the coincidence interface of W(001) with TiN(001), matched at 8:9 surface cells, rotated by 45°, TiN strained by -0.2% and -0.2% / PBEsol (remark: not checked against measurements; an idealized interface; a lower structure may exist) / work of separation for cleavage within the W, with its interfacial layer left attached 5.76 J/m²